Compound; System; Theory; Shortest F_ads–Cu_surf bond distance [Å]
atomic F adsorbed on Cu(100), with half a layer of Cl in fourfold hollows (c(2×2)); areal density of adsorbates: 0.99 nm⁻²; vdW-DF2; 2.18